Simulation summary

At the GGA-PBE level, rhombohedral ordered Sc0.75Al0.25N (space group R-3m) shows a cell volume per atom of 10.8 A^3/atom.
According to GGA-PBEsol, cubic CuZr3 (space group Pm-3m) has a cell volume per atom of 19.2 A^3/atom.